Computed values

1. orthorhombic CaLu2Po4 in Imma, orthorhombic: r²SCAN+rVV10 electron density-of-states effective mass 0.51 m0, smallest principal value of the conduction-band effective mass tensor 0.22 m0, heaviest principal electron mass 2.48 m0, splitting between the lowest and next conduction bands at the conduction band minimum 0.12 eV, m*_DOS,h 0.61 m0, effective hole mass mh* along the direction of smallest mass 0.38 m0
2. monoclinic LiReO4 in P2/c, monoclinic: DFT-r2SCAN electron density-of-states effective mass 2.72 m0, smallest principal value of the conduction-band effective mass tensor 1.30 m0, heaviest principal electron mass 14.56 m0, splitting between the lowest and next conduction bands at the conduction band minimum 0.28 eV, m*_DOS,h 7.14 m0, effective hole mass mh* along the direction of smallest mass 2.02 m0
3. Li8PbO6 in R-3: DFT-r2SCAN electron density-of-states effective mass 0.75 m0, smallest principal value of the conduction-band effective mass tensor 0.69 m0, heaviest principal electron mass 0.83 m0, splitting between the lowest and next conduction bands at the conduction band minimum 4.84 eV, m*_DOS,h 10.08 m0, effective hole mass mh* along the direction of smallest mass 1.99 m0
4. orthorhombic Hg3CdAs2I2 in Pmc2_1, orthorhombic: r²SCAN+rVV10 electron density-of-states effective mass 0.18 m0, smallest principal value of the conduction-band effective mass tensor 0.08 m0, heaviest principal electron mass 0.29 m0, splitting between the lowest and next conduction bands at the conduction band minimum 1.05 eV, m*_DOS,h 2.68 m0, effective hole mass mh* along the direction of smallest mass 0.24 m0
5. LiMnSb in R-3m: DFT-r2SCAN electron density-of-states effective mass 2.93 m0, smallest principal value of the conduction-band effective mass tensor 1.13 m0, heaviest principal electron mass 1.28 m0, splitting between the lowest and next conduction bands at the conduction band minimum 0.32 eV, m*_DOS,h 1.52 m0, effective hole mass mh* along the direction of smallest mass 0.35 m0
6. tetragonal CdP2 in I4_122, tetragonal: r²SCAN+rVV10 electron density-of-states effective mass 0.50 m0, smallest principal value of the conduction-band effective mass tensor 0.13 m0, heaviest principal electron mass 0.97 m0, splitting between the lowest and next conduction bands at the conduction band minimum 1.86 eV, m*_DOS,h 0.97 m0, effective hole mass mh* along the direction of smallest mass 0.38 m0
7. tetragonal KGe2I5 in I4/mcm, tetragonal: r²SCAN+rVV10 electron density-of-states effective mass 0.76 m0, smallest principal value of the conduction-band effective mass tensor 0.18 m0, heaviest principal electron mass 48.54 m0, splitting between the lowest and next conduction bands at the conduction band minimum 1.13 eV, m*_DOS,h 4.01 m0, effective hole mass mh* along the direction of smallest mass 1.53 m0
8. trigonal LiNb3I8 in P3m1, trigonal: r²SCAN+D4 electron density-of-states effective mass 6.96 m0, smallest vertical gap to the next band up among states near the conduction band edge 0.30 eV, smallest principal value of the conduction-band effective mass tensor 12.6 m0, heaviest principal electron mass 20.53 m0, splitting between the lowest and next conduction bands at the conduction band minimum 0.60 eV, m*_DOS,h 2.41 m0